Computed values

Q: What does r2SCAN give for YCuGa2 (Cmmm)?
A: The unscreened free-electron (Drude) plasma energy is 5.52 eV, the lowest of the three principal unscreened plasma energies is 5.01 eV, the ħω of the lowest plasmon is 14.08 eV, the −Re(ε)/Im(ε) at a wavelength of 633 nm is 0.25, the solar absorptance α_s (opaque) is 41 % and the daylight transmittance of a 10 nm film is 39 %.

Q: What does HSE06 give for LaNiNpO6 (P-31c)?
A: The calculated E_gap is 2.5 eV.

Q: What does HSE06 give for Cs2PaNpSe6 (Fm-3m)?
A: The calculated E_gap is 0.0 eV.

Task: estimate the r2SCAN result for tellurohauchecornite (BiNi9S8Te).
Answer: total spin moment M_spin with spin–orbit coupling (SOC) 0.00 μB per formula unit

Task: estimate the r2SCAN+rVV10 result for C24H40N2Si2 (P-1).
Answer: calculated minimum direct band gap 3.59 eV

Q: What does r2SCAN give for Fe2Ge2U (I4/mmm)?
A: The intraband plasma frequency is 3.76 eV, the Fermi velocity v_F (rms) is 4.01 ×10⁵ m/s, the ρ_0λ product is 16.2 ×10⁻¹⁶ Ω m², the minimum plasma energy ħω_p is 3.54 eV, the largest intraband plasma frequency is 4.15 eV and the product of resistivity and electron mean free path along the most favourable axis is 13.4 ×10⁻¹⁶ Ω m².

Task: estimate the r2SCAN result for 121Sb Mössbauer spectroscopy of Ni3Sb5Te (P2/m).
Answer: ⟨δ⟩ relative to InSb -1.16 mm/s

Task: estimate the r2SCAN result for Dy9O5Sb5 (P4/n).
Answer: nearest-neighbour Dy–O distance 2.18 Å and nearest-neighbour Dy–Sb distance 3.08 Å

Task: estimate the r2SCAN+rVV10 result for Bi3MnNa4Se8 (R-3m).
Answer: D(E_F) 0.23 per eV per atom

Task: estimate the r2SCAN result for Cu4Zn8Zr (I4/mmm).
Answer: zirconium 4d density of states at the Fermi energy per eV per zirconium atom 1.28, copper 3d density of states at the Fermi energy per eV per copper atom 0.098 and zinc 3d density of states at the Fermi energy per eV per zinc atom 0.008

Q: What does r2SCAN give for LiPa2Pt3 (C2/m)?
A: The lightness (L*) is 76, the CIELAB a* is 1, the CIELAB b* is 3 and the chroma C* is 3.

Q: What does r2SCAN give for Hf6NS (R-3)?
A: The shear modulus of elasticity is 70.5 GPa, the elastic modulus (E) is 181 GPa, the Poisson ratio (ν) is 0.28, the mass per unit volume is 12.2 g/cm^3, the hydrostatic bulk modulus is 138 GPa and the universal elastic anisotropy (A_U) is 0.54.